First-principles data

Crystal, System, Theory, Y-F distance [Å]
gaseous YF⁺, "doublet, cation of: yttrium monofluoride", ωB97X-D3(BJ), 1.889